First-principles data

According to r2SCAN+U, RhTiSbO6 (space group P42nm) has a net magnetic moment μ of 0.00 Bohr magnetons per atom.